{"formula": "MgZr5N6", "sg": "C2/m", "case": "wavelength: 633, thickness: 10", "xc": "r2SCAN", "polarization contrast in reflectance at 633 nm [points]": 10}